{"formula": "Mg2VSe4F", "sg": "Pnnm, no. 58", "xc": "r2SCAN+rVV10", "theoretical density [g/cm³]": 3.62, "signed distance to the hull of all other phases (positive above) [meV/atom]": 237, "atomization energy per atom [eV/atom]": 3.90}
{"formula": "monoclinic Sm2MoO6", "xc": "r2SCANh", "theoretical density [g/cm³]": 6.76, "signed distance to the hull of all other phases (positive above) [meV/atom]": -61}
{"formula": "As4TeO13", "sg": "Imma, no. 74", "xc": "DFT (r2SCAN)", "theoretical density [g/cm³]": 3.41, "signed distance to the hull of all other phases (positive above) [meV/atom]": 98, "atomization energy per atom [eV/atom]": 3.83}
{"formula": "LaNbF7", "sg": "P21/c", "xc": "r2SCAN+rVV10", "theoretical density [g/cm³]": 5.21, "signed distance to the hull of all other phases (positive above) [meV/atom]": 0, "atomization energy per atom [eV/atom]": 5.76}
{"formula": "orthorhombic SrZrO3", "sg": "Pnma, no. 62", "lab value": "density = 5.48 g/cm³", "xc": "DFT (r2SCAN)", "theoretical density [g/cm³]": 5.42, "signed distance to the hull of all other phases (positive above) [meV/atom]": -38, "atomization energy per atom [eV/atom]": 6.79}
{"formula": "CaLa2IrO6", "sg": "P2/c, no. 13", "xc": "DFT (r2SCAN)", "theoretical density [g/cm³]": 6.55, "signed distance to the hull of all other phases (positive above) [meV/atom]": 47, "atomization energy per atom [eV/atom]": 6.17}
{"formula": "Gd2PdAuSe5", "sg": "C2/m", "xc": "r2SCAN+rVV10", "theoretical density [g/cm³]": 6.85, "signed distance to the hull of all other phases (positive above) [meV/atom]": 142, "atomization energy per atom [eV/atom]": 4.54, "electronic density of states at the Fermi level N(E_F) [per eV per atom]": 0.02}
{"formula": "Li2Si2O5·10H2O", "sg": "Aea2, no. 41", "xc": "r2SCAN+rVV10", "theoretical density [g/cm³]": 1.95, "signed distance to the hull of all other phases (positive above) [meV/atom]": 11, "atomization energy per atom [eV/atom]": 4.09}
{"formula": "Mn3FeAl11", "sg": "P1, no. 1", "xc": "DFT (r2SCAN)", "theoretical density [g/cm³]": 4.10, "signed distance to the hull of all other phases (positive above) [meV/atom]": 16, "atomization energy per atom [eV/atom]": 3.81, "electronic density of states at the Fermi level N(E_F) [per eV per atom]": 0.20}
{"formula": "Ni2Cu3", "sg": "P4132, no. 213", "xc": "DFT (r2SCAN)", "theoretical density [g/cm³]": 9.08, "signed distance to the hull of all other phases (positive above) [meV/atom]": 64, "atomization energy per atom [eV/atom]": 4.13, "electronic density of states at the Fermi level N(E_F) [per eV per atom]": 0.84}
{"formula": "GeSb2Se5", "sg": "Pnma", "xc": "r2SCAN+rVV10", "theoretical density [g/cm³]": 5.19, "signed distance to the hull of all other phases (positive above) [meV/atom]": 12, "atomization energy per atom [eV/atom]": 3.18}
{"formula": "ZrNF", "sg": "F-43m, no. 216", "xc": "DFT (r2SCAN)", "theoretical density [g/cm³]": 5.94, "signed distance to the hull of all other phases (positive above) [meV/atom]": 232, "atomization energy per atom [eV/atom]": 6.39}
{"formula": "Cu3SiO5", "sg": "Pc, no. 7", "xc": "DFT (r2SCAN)", "theoretical density [g/cm³]": 4.69, "signed distance to the hull of all other phases (positive above) [meV/atom]": 33, "atomization energy per atom [eV/atom]": 4.88}
{"formula": "HfTiFe3Ga", "sg": "R3m", "xc": "DFT (r2SCAN)", "theoretical density [g/cm³]": 9.04, "signed distance to the hull of all other phases (positive above) [meV/atom]": 17, "atomization energy per atom [eV/atom]": 4.96, "electronic density of states at the Fermi level N(E_F) [per eV per atom]": 0.57}
{"formula": "FeBr2", "sg": "Pnnm", "lab value": "FeBr2 (P-3m1): density = 4.64 g/cm³ (298 K)", "xc": "r2SCAN+U+rVV10", "theoretical density [g/cm³]": 4.86}
{"formula": "BaCuInF7", "sg": "C2/c, no. 15", "xc": "r2SCAN+U", "theoretical density [g/cm³]": 5.25, "signed distance to the hull of all other phases (positive above) [meV/atom]": 10}
{"formula": "ScFe", "sg": "P21/m, no. 11", "xc": "DFT (r2SCAN)", "theoretical density [g/cm³]": 4.87, "signed distance to the hull of all other phases (positive above) [meV/atom]": 45, "atomization energy per atom [eV/atom]": 4.42, "electronic density of states at the Fermi level N(E_F) [per eV per atom]": 0.69}
{"formula": "CuFeRu2O6", "sg": "C2/m, no. 12", "xc": "r2SCAN+U", "theoretical density [g/cm³]": 6.23, "signed distance to the hull of all other phases (positive above) [meV/atom]": 57}
{"formula": "YNiNbO5", "sg": "P-1, no. 2", "xc": "r2SCAN+U", "theoretical density [g/cm³]": 5.60, "signed distance to the hull of all other phases (positive above) [meV/atom]": 84}
{"formula": "Cd2Al4SnGeAs8", "sg": "P-42m, no. 111", "xc": "r2SCAN+rVV10", "theoretical density [g/cm³]": 4.77, "signed distance to the hull of all other phases (positive above) [meV/atom]": 14, "atomization energy per atom [eV/atom]": 3.47}
{"formula": "Bi4As2Se3", "sg": "P-3m1", "xc": "r2SCAN+D4", "theoretical density [g/cm³]": 8.01, "signed distance to the hull of all other phases (positive above) [meV/atom]": 31}
{"formula": "Mn2C", "sg": "Pbcn", "xc": "DFT (r2SCAN)", "theoretical density [g/cm³]": 6.43, "signed distance to the hull of all other phases (positive above) [meV/atom]": 25, "atomization energy per atom [eV/atom]": 4.74, "electronic density of states at the Fermi level N(E_F) [per eV per atom]": 0.52}
{"formula": "AlTi2N3", "sg": "P-3m1, no. 164", "xc": "DFT (r2SCAN)", "theoretical density [g/cm³]": 4.56, "signed distance to the hull of all other phases (positive above) [meV/atom]": 361, "atomization energy per atom [eV/atom]": 6.03, "electronic density of states at the Fermi level N(E_F) [per eV per atom]": 0.31}
{"formula": "TiCu3P2", "sg": "Pmc21, no. 26", "xc": "r2SCAN+rVV10", "theoretical density [g/cm³]": 6.44, "signed distance to the hull of all other phases (positive above) [meV/atom]": 79, "atomization energy per atom [eV/atom]": 4.50, "electronic density of states at the Fermi level N(E_F) [per eV per atom]": 0.40}